Computed values

RPBE at r2SCAN's lattice predicts that a substitutional B impurity at the C site neighboring F at an interstitial site (B<sub>C</sub>–F<sub>i</sub>) in 4H-silicon carbide (4H polytype, charge +1, Cs symmetry, local vibrational mode: the 2nd highest of 2, in a phonon gap) (remark: its lab check passed, but had no case like this) has a mode frequency (harmonic) of 651 1/cm.
PBEsol at r2SCAN's lattice gives a substitutional C impurity at the O site neighboring H at an interstitial site (C<sub>O</sub>–H<sub>i</sub>) in ferroelectric orthorhombic hafnium oxide (charge +3, at a 3-fold site of O, C1 symmetry, local vibrational mode: the 2nd highest of 5, a bend or wag of H across its bond to C) a mode frequency (harmonic) of 1289 1/cm.
rev-vdW-DF2 gives the band of the bend of OH bonded to three La (mixed with the bend of OH bonded to Hf and two La; the 2nd highest in wavenumber of 4 such; 2 modes per cell) at the reacting site before the step O-H* + O-HfCl3* → (O)2HfCl2* + HCl (earlier: HfCl4 binds at O-H and loses Cl as HCl) on hydroxylated hexagonal La<sub>2</sub>O<sub>3</sub>(0001) surface with 10.0 OH/nm² (computational cell 1.2 nm² in area) (remark: such values missed their lab check in r2SCAN+rVV10; one of several forms of this termination) an intensity-weighted ⟨ν̃_harm⟩ of 620 1/cm.
rev-vdW-DF2 gives the band of the O-H stretch of OH bonded to Hf (the higher in wavenumber of 2 such; one mode per cell) at the reacting site after the step Hf-O-H* + SiMe3(NMe2) → Hf-O-SiMe3* + HNMe2 (earlier: HfCl4 binds at O-H and loses Cl as HCl, then H2O replaces the grafted group's Cl with OH, releasing HCl (three times)) on hydroxylated (101) face of α-cristobalite SiO<sub>2</sub> with 4.9 OH nm⁻² present as single silanols (computational cell 1.6 nm² in area) (remark: such values missed their lab check in r2SCAN+rVV10; another conformer than in r2SCAN+rVV10; the product may have lower forms) a harmonic normal-mode frequency of 3729 1/cm.
DFT (PBEsol) gives the band of the C-C stretch of CH3 bonded to C (mixed with the rock of CH3 bonded to C; symmetric N-C stretch of CH bonded to two C and N; the highest in wavenumber of 3 such; one mode per cell) at the reacting site after the step SiH3(NiPr2) → SiH3* + NiPr2* on clean Mo(110) (computational cell 1.1 nm² in area) (remark: such values missed their lab check in r2SCAN+rVV10; the product may have lower forms) a harmonic normal-mode frequency of 909 1/cm.
rev-vdW-DF2 predicts that the band of the rock of NH2 bonded to Hf and Si (mixed with the twist of NH2 bonded to Hf and Si; one mode per cell) at the reacting site before the step N-H* + N-HfCl3* → (N)2HfCl2* + HCl (earlier: HfCl4 binds at N-H and loses Cl as HCl) on β-phase Si<sub>3</sub>N<sub>4</sub> (0001) surface with areal densities of 6.0 NH<sub>2</sub>/nm² and 6.0 NH/nm² (computational cell 1.5 nm² in area) (remark: such values missed their lab check in r2SCAN+rVV10) has a harmonic normal-mode frequency of 831 1/cm.
DFT (PBEsol) gives the band of the skeletal bend at N bonded to two C and two Zr (mixed with the antisymmetric Zr-N stretch of N bonded to two C and two Zr; skeletal bend at Zr bonded to N and six O; the lower in wavenumber of 2 such; one mode per cell) at the reacting site after the step SiMe3(NMe2) → SiMe3* + NMe2* on adsorbate-free monoclinic ZrO<sub>2</sub>(-111) (computational cell 1.3 nm² in area) (remark: such values missed their lab check in r2SCAN+rVV10; the product may have lower forms; less sure, as it couples to atoms that were held) a harmonic normal-mode frequency of 357 1/cm.
DFT (PBEsol) predicts that the band of the Si-H stretch of SiH bonded to three Si (mixed with the As-H stretch of AsH2 bonded to Si; 3 modes per cell) at the reacting site after the step AsH3(g) → AsH2* + H* (at two bonded surface atoms (bare Si and bare Si)) on otherwise H-covered Si(110) (1.3 nm² cell) (remark: the product may have lower forms) has an intensity-weighted ⟨ν̃_harm⟩ of 2085 1/cm.
HSE06 at r2SCAN's lattice predicts that a substitutional B impurity at the Ga site neighboring a Ga-site vacancy (B<sub>Ga</sub>–V<sub>Ga</sub>) in hexagonal gallium nitride (charge -1, C1 symmetry, local vibrational mode: the 3rd highest of 6 found about its light atoms, in a phonon gap) (remark: its lab check passed, but had no case like this) has a mode frequency (harmonic) of 480 1/cm.
r2SCAN+rVV10 gives a gain peak (mostly the antisymmetric C-H stretch of CH3 bonded to Si; the lower in wavenumber of 2 such) in the infrared difference spectrum (after less before, reacting groups only, field normal to the surface, 20 cm-1 line width) of the step SiMe3(NMe2) → SiMe3* + NMe2* on clean Cu(100) (computational cell 1.0 nm² in area) (remark: such values missed their lab check in r2SCAN+rVV10; the product may have lower forms) a harmonic normal-mode frequency of 3037 1/cm.
rev-vdW-DF2 gives the band of the in-plane vibration of H bonded to three Rh (the higher in wavenumber of 2 such; one mode per cell) at the reacting site after the step H2O → OH* + H* (H2O dissociates at a bond to H) on clean Rh(111) (computational cell 1.0 nm² in area) (remark: such values missed their lab check in r2SCAN+rVV10; the product may have lower forms) a harmonic normal-mode frequency of 761 1/cm.
r2SCAN+rVV10 predicts that the band of the skeletal bend at C bonded to two C and O (mixed with the Cu-O stretch of O bonded to C and Cu; the 3rd highest in wavenumber of 4 such; one mode per cell) at the reacting site after the step Cu(acac)2 → Cu(acac)* + acac* on bare Ru(0001) (1.0 nm² cell) (remark: such values missed their lab check in r2SCAN+rVV10; the product may have lower forms) has a harmonic normal-mode frequency of 403 1/cm and a harmonic vibrational frequency upon H-to-D isotopic substitution of 369 1/cm.
DFT (PBEsol) predicts that the band of the rock of CH3 bonded to Si (the 3rd highest in wavenumber of 3 such; one mode per cell) at the reacting site after the step O-H* + SiMe3(NMe2) → O-SiMe3* + HNMe2 on hydroxylated wurtzite ZnO(0001) slab carrying 5.6 bridging OH groups per square nanometer (computational cell 1.1 nm² in area) (remark: such values missed their lab check in r2SCAN+rVV10; the slab has an unscreened polarization field; the product may have lower forms) has a harmonic normal-mode frequency of 624 1/cm.
r2SCAN+rVV10 gives the band of the scissor of NH2 bonded to Al and Hf (one mode per cell) at the reacting site before the step N-H* + N-Hf(NH2)3* → (N)2Hf(NH2)2* + NH3 (earlier: HfCl4 binds at N-H and loses Cl as HCl, then NH3 replaces the grafted group's Cl with NH2, releasing HCl (three times)) on NH<sub>2</sub>/H-terminated AlN(10-10) (one NH<sub>2</sub> on each surface Al, one H on each surface N) (computational cell 0.9 nm² in area) a harmonic normal-mode frequency of 1592 1/cm and a harmonic vibrational frequency upon H-to-D isotopic substitution of 1170 1/cm.
r2SCAN+rVV10 gives the band of the rock of CH3 bonded to Si (mixed with the antisymmetric Si-C stretch of CH3 bonded to Si; the 2nd highest in wavenumber of 3 such; 2 modes per cell) at the reacting site after the step SiHMe3 → SiMe3* + H* on clean Ir(111) (computational cell 1.0 nm² in area) (remark: such values missed their lab check in r2SCAN+rVV10; the product may have lower forms) an intensity-weighted ⟨ν̃_harm⟩ of 729 1/cm.
r2SCAN+rVV10 gives the band of the O-H stretch of weakly hydrogen-bonded OH bonded to Hf and three Mg (the lower in wavenumber of 2 such; one mode per cell) at the reacting site after the step O-H* + Hf(NMe2)4 → O-Hf(NMe2)3* + HNMe2 on MgO(111) bearing 13.1 bridging OH per nm² (computational cell 0.9 nm² in area) (remark: such values missed their lab check in r2SCAN+rVV10; the product may have lower forms) a harmonic normal-mode frequency of 3728 1/cm and a harmonic vibrational frequency upon H-to-D isotopic substitution of 2713 1/cm.